wurtzite BeO in #186, Ru interstitial migration, path: the lowest for long-range travel within one plane, charge +1 by HSE (remark: a rival form or path lies close; the supercell may bias an open shell's anisotropy; not checked against measurements) -> ∂Em/∂ε_biax in the (001) plane, tensile strain positive -85 meV/%, minimum strain derivative of the migration barrier over orientations, uniaxial stress along [100] (tensile strain positive) -109 meV/%, upper limit over orientations of the slope of hopping barrier versus tensile strain, uniaxial loading along [100] 14 meV/%
HfSiO4 in I41/amd, Ta migration by the interstitial mechanism, path: the lowest for long-range travel along one line, charge +2 by r²SCAN (remark: a rival form or path lies close; the supercell may bias an open shell's anisotropy; not checked against measurements) -> ∂Em/∂ε_biax in the (001) plane, tensile strain positive -119 meV/%, minimum strain derivative of the migration barrier over orientations, uniaxial stress along [100] (tensile strain positive) -58 meV/%, upper limit over orientations of the slope of hopping barrier versus tensile strain, uniaxial loading along [100] -55 meV/%